Computed values

* GdFe2 [Fd-3m]: DFT (LDA) (remark: not the ground state) theoretical band gap 0.00 eV
* TiW2MoSi8 [Pmmm]: DFT (LDA) density of states within about 0.4 eV of the Fermi level 0.253 states/eV per atom